Calculated properties

oxygen adsorbed on a single atomic layer of rhodium on iridium (111) after a dose of 10 langmuir of O2 at 450 kelvin was studied in kinetic Monte Carlo on r²SCAN (our DFT code), where its oxygen coverage equals 0.24 ML.

Within kinetic Monte Carlo on r²SCAN (VASP), O_ads on Ni(111) (O2 dose 3 L, dosing temperature 350 K) is found to have an oxygen coverage of 0.09 ML.

Within kinetic Monte Carlo on r²SCAN (VASP), O_ads on Ti(0001) (O2 dose 143 L, dosing temperature 400 K) is found to have an oxygen coverage of 0.88 ML.

O_ads on Os(0001) (O2 dose 30 L, dosing temperature 400 K) was studied in kinetic Monte Carlo on BEEF-vdW (VASP), where its oxygen coverage equals 0.65 ML.

O_ads on Mo(110) (O2 dose 300 L, dosing temperature 600 K) was studied in kinetic Monte Carlo on BEEF-vdW (VASP), where its oxygen coverage equals 0.99 ML.

Within kinetic Monte Carlo on the mean of r²SCAN and BEEF-vdW, oxygen on a monolayer of Pd on Ru(0001), after 1 L of O2 at 450 K is found to have an oxygen coverage of 0.00 ML.

Within kinetic Monte Carlo on r²SCAN (VASP, runs: 64), O_ads on Zr(0001) (O2 dose 181 L, dosing temperature 300 K) is found to have an oxygen coverage of 0.88 ML.

Within kinetic Monte Carlo on BEEF-vdW (VASP), oxygen on a monolayer of Pt on Ir(111), after 30 L of O2 at 200 K is found to have an oxygen coverage of 0.00 ML.

Within kinetic Monte Carlo on r²SCAN (VASP), O_ads on Co(0001) (O2 dose 30 L, dosing temperature 200 K) is found to have an oxygen coverage of 0.35 ML.

Within kinetic Monte Carlo on r²SCAN (VASP), O_ads on V(110) (O2 dose 870 L, dosing temperature 250 K) is found to have an oxygen coverage of 1 ML.

Within kinetic Monte Carlo on the mean of r²SCAN and BEEF-vdW, oxygen on a monolayer of Pd on Pt(111), after 300 L of O2 at 600 K (remark: a saddle wasn't confirmed) is found to have an oxygen coverage of 0.10 ML.

oxygen on a monolayer of Ru on Re(0001), after 3 L of O2 at 300 K was studied in kinetic Monte Carlo on the mean of r²SCAN and BEEF-vdW (remark: a saddle wasn't confirmed), where its oxygen coverage equals 0.36 ML.